Computed values

Formula & System & Theory & Remark & Relative energy (wurtzite phase = 0) [meV per formula unit] \\
\hline
rock salt GaN with Sc on 29.2% of the cation sites & stress-free, one quasi-random Ga34Sc14N48 cell & DFT (PBEsol) & the same calculation in r2SCAN+rVV10 missed its lab check & 385.7 \\
zinc blende AlN co-doped with 12.5% Ca and 12.5% Zr on the cation sites & zero external stress, random alloy modelled by one Al$_{36}$Ca$_{6}$Zr$_{6}$N$_{48}$ SQS & r²SCAN+rVV10 & not checked against measurements & 77.8 \\
sphalerite-type Zn$_{0.67}$Mg$_{0.33}$O with Be occupying 16.7% of the cation sublattice & zero external stress, random alloy modelled by one Zn$_{24}$Mg$_{16}$Be$_{8}$O$_{48}$ SQS & DFT (PBEsol) & not checked against measurements & 22.2 \\
zincblende GaN with 12.5% Hf and 4.17% charge-compensating vacancies on the cation sublattice & zero external stress, random alloy modelled by one Ga$_{40}$Hf$_{6}$N$_{48}$ SQS & DFT-LDA & not checked against measurements & 40.5 \\
zinc blende AlN with Mg on 4.17% of the cation sites and Hf on 4.17% of the cation sites & stress-free, one quasi-random Al44Mg2Hf2N48 cell & HSE06 on r²SCAN+rVV10 geometries & not checked against measurements & 70.6 \\
zinc blende GaN with Mg on 33.3% of the cation sites and Nb on 16.7% of the cation sites & stress-free, one quasi-random Ga24Mg16Nb8N48 cell & HSE06 on r²SCAN+rVV10 geometries & not checked against measurements & 62.6 \\
layered hexagonal (held flat) AlN with Sc on 33.3% of the cation sites & stress-free, one quasi-random Al32Sc16N48 cell & r²SCAN+rVV10 & not checked against measurements & 75.6 \\
rock-salt AlN co-doped with 6.25 at.% Zn and 2.08 at.% Mo (cation basis) & zero external stress, random alloy modelled by one Al$_{44}$Zn$_{3}$MoN$_{48}$ SQS & r2SCAN meta-GGA & the same calculation in r2SCAN+rVV10 missed its lab check & 355.4 \\